{"compound": "CH2C(O)CHC(O)O/Cu(111)", "method": "rev-vdW-DF2", "shortest bond from adsorbate C to surface Cu [Å]": 2.15, "shortest bond from adsorbate O to surface Cu [Å]": 2.00, "longest C-C bond length within the adsorbate [Å]": 1.47, "longest C-O bond length within the adsorbate [Å]": 1.33}